Calculated properties

Calculations on intermetallic Ta2MnVPt4 in Cmmm, no. 65 with HSEsol yield an average DOS within approximately ±0.4 eV of the Fermi level of 0.446 states/eV per atom, an electron spin polarization in an energy window around E<sub>F</sub> of -41.35 %, a highest Γ-point phonon frequency of the simulation cell of 271.3 cm⁻¹ and a highest spin moment of any atom of 3.892 μ_B.
Calculations on cubic NbRhSb in #216 with PBEsol+SOC yield an average DOS within approximately ±0.4 eV of the Fermi level of 1.178 states/eV per atom and a highest spin moment of any atom of 0.000 μ_B.
With PBEsol, we obtain for tetragonal Rh<sub>2</sub>CdAu<sub>3</sub>Zn<sub>6</sub> in #107 an average DOS within approximately ±0.4 eV of the Fermi level of 0.271 states/eV per atom, a highest Γ-point phonon frequency of the simulation cell of 239.2 cm⁻¹ and an enthalpy of mixing ΔH<sub>mix</sub> from the P4/mmm end members RhAu<sub>2</sub>Zn<sub>3</sub> and RhCd<sub>2</sub>Zn<sub>3</sub> of -10.52 meV/atom.
Calculations on Ni2Cu in P-3m1 with HISS yield an average DOS within approximately ±0.4 eV of the Fermi level of 0.356 states/eV per atom, an electron spin polarization in an energy window around E<sub>F</sub> of -46.35 % and a highest spin moment of any atom of 1.168 μ_B.
With BEEF-vdW, we obtain for monoclinic Sc<sub>3</sub>Bi<sub>2</sub>Te in #12 an average DOS within approximately ±0.4 eV of the Fermi level of 0.573 states/eV per atom.
With LDA, we obtain for rhombohedral Cu<sub>3</sub>Sn<sub>2</sub>Pb in #155 an average DOS within approximately ±0.4 eV of the Fermi level of 0.341 states/eV per atom.
Calculations on HfMoGe in Pnma (+1.5% uniaxial strain along [010]) with PBEsol yield an average DOS within approximately ±0.4 eV of the Fermi level of 0.461 states/eV per atom, a strain energy E<sub>s</sub> of 1.613 meV/atom and a tension-positive uniaxial stress of 2.065 GPa.
With SOGGA, we obtain for rhombohedral KAgN<sub>2</sub>S<sub>6</sub> in #160 an average DOS within approximately ±0.4 eV of the Fermi level of 0.424 states/eV per atom.
Calculations on AlB2-type ScB<sub>2</sub> with AM05 yield an average DOS within approximately ±0.4 eV of the Fermi level of 0.295 states/eV per atom.
With r2SCAN, we obtain for triclinic NbMoW<sub>10</sub> in #2 an average DOS within approximately ±0.4 eV of the Fermi level of 0.410 states/eV per atom.
With r2SCAN+rVV10, we obtain for orthorhombic Mg<sub>3</sub>Y<sub>6</sub>Cu<sub>2</sub>Ni in #65 ((010)-plane biaxial strain: -0.5%) an average DOS within approximately ±0.4 eV of the Fermi level of 0.701 states/eV per atom, a strain energy E<sub>s</sub> of 0.318 meV/atom and an average in-plane normal stress (+ tensile, − compressive) of -0.412 GPa.
With r2SCAN, we obtain for hexagonal Fe<sub>3</sub>GaSi<sub>2</sub> in #191 (+1.6% biaxial strain parallel to (0001), zero out-of-plane strain) an average DOS within approximately ±0.4 eV of the Fermi level of 0.365 states/eV per atom, a highest Γ-point phonon frequency of the simulation cell of 438.1 cm⁻¹, a highest spin moment of any atom of 2.117 μ_B, a strain energy E<sub>s</sub> of 7.624 meV/atom and an average in-plane normal stress (+ tensile, − compressive) of 5.550 GPa.
With TPSS, we obtain for Ag2BrCl3 in Pm an average DOS within approximately ±0.4 eV of the Fermi level of 0.652 states/eV per atom.
Calculations on InSb in Cmcm (+2.4% biaxial strain in the (010) plane) with r2SCAN yield an average DOS within approximately ±0.4 eV of the Fermi level of 0.399 states/eV per atom, a strain energy E<sub>s</sub> of 7.210 meV/atom and an average in-plane normal stress (+ tensile, − compressive) of 1.486 GPa.
Calculations on Ga2PN in P4/mmm with HISS yield an average DOS within approximately ±0.4 eV of the Fermi level of 0.243 states/eV per atom and a highest Γ-point phonon frequency of the simulation cell of 417.0 cm⁻¹.
Calculations on trigonal NbMo<sub>3</sub>S<sub>2</sub>Se<sub>6</sub> in #156 with vdW-DF3-opt2 yield an average DOS within approximately ±0.4 eV of the Fermi level of 0.228 states/eV per atom.
With r2SCAN+rVV10, we obtain for tetragonal PtMn in #123 (+1.6% uniaxial deformation along [001], cell otherwise fixed) (remark: doubtful: the run may have ended in a false, metastable or unconverged electronic or spin state) an average DOS within approximately ±0.4 eV of the Fermi level of 0.349 states/eV per atom and a highest spin moment of any atom of 4.027 μ_B. Experiment gives unstrained PtMn (P4/mmm) an ordered moment of 4.3 μB (for Mn, atomically ordered).
Calculations on tetragonal Sc<sub>3</sub>RuLi<sub>2</sub> in #123 with optB88-vdW yield an average DOS within approximately ±0.4 eV of the Fermi level of 0.957 states/eV per atom and a highest spin moment of any atom of 0.000 μ_B.
Calculations on Ga4Al2Sb5As in C222 with HSE06 yield an average DOS within approximately ±0.4 eV of the Fermi level of 0.311 states/eV per atom.
Calculations on Si6GeCSn4 in C2 (+1.2% biaxial strain in the (001) plane) with r2SCAN yield an average DOS within approximately ±0.4 eV of the Fermi level of 0.105 states/eV per atom, a strain energy E<sub>s</sub> of 2.664 meV/atom and an average in-plane normal stress (+ tensile, − compressive) of 1.547 GPa.
Calculations on Ta2VCu in P42/mmc with PBEsol yield an average DOS within approximately ±0.4 eV of the Fermi level of 1.190 states/eV per atom, an electron spin polarization in an energy window around E<sub>F</sub> of 4.92 %, a highest Γ-point phonon frequency of the simulation cell of 258.5 cm⁻¹ and a highest spin moment of any atom of 0.410 μ_B.
Calculations on beta-Nb2C in P-31m with HSE06 yield an average DOS within approximately ±0.4 eV of the Fermi level of 0.345 states/eV per atom and a highest Γ-point phonon frequency of the simulation cell of 667.2 cm⁻¹.
Calculations on hexagonal Ti<sub>3</sub>C<sub>2</sub>Ta in #194 with HISS yield an average DOS within approximately ±0.4 eV of the Fermi level of 0.440 states/eV per atom.
With r2SCAN, we obtain for trigonal Sn<sub>4</sub>Ge<sub>7</sub>Si in #156 (-3% biaxial strain parallel to (0001), zero out-of-plane strain) (remark: doubtful) an average DOS within approximately ±0.4 eV of the Fermi level of 0.155 states/eV per atom and a strain energy E<sub>s</sub> of 22.24 meV/atom.